DFT results

With TASK on r²SCAN geometries, we obtain for cubic SiC (3C, F-43m) doped with 7.6×10²⁰ cm⁻³ Se (1.56% of the C sites) (periodic array of neutral dopants, at the undoped r2SCAN lattice, no spin-orbit coupling) (remark: not checked against measurements) a free electrons per dopant of 2.